DFT results

Task: estimate the DFT (r2SCAN) result for recoil-free γ-ray resonance absorption by tin-119 in tetragonal Ba2CrSnO6 [No. 139].
Answer: isomer shift against CaSnO3 or SnO2 (Sn) 0.09 mm/s, quadrupole splitting (Sn) 0.51 mm/s, field gradient Vzz (Sn) -6.16 ×10²¹ V/m² and field gradient's asymmetry (Sn) 0.02